Calculated properties

| Compound | System | Theory | Remark | Result |
|---|---|---|---|---|
| clean Pt(111) | Mo atom (bonded to 6 C) of intact adsorbed Mo(CO)6, surface coverage 0.94 nm⁻² | r2SCAN on r2SCAN+rVV10 geometries | at best metastable, as a reacted form is lower | atoms-in-molecules (AIM) charge on Mo in the ground state 1.34 e; Bader charge on core-ionised Mo, counting the hole's positive charge 1.00 e; adsorbate's uptake of Bader electrons in response to core ionisation (overstates the charge transfer) 0.97 |
| Ga dangling bond backed by two As atoms and one O atom near the Al2O3 interface with the cation-terminated (001) face of In0.5Ga0.5As | 0.5 Å into the In0.5Ga0.5As from interface 2, the lower cation-terminated (001) face of In0.5Ga0.5As against Al2O3, total charge 0, reaction: Ga• + H2S → Ga-SH + H | RPBE | one path at one site in one model; the released atom ends up bonded, not free; the end is hardly a minimum; not checked against measurements | E_FS − E(DB⁰) − E(H2S, gas) 1.73 eV |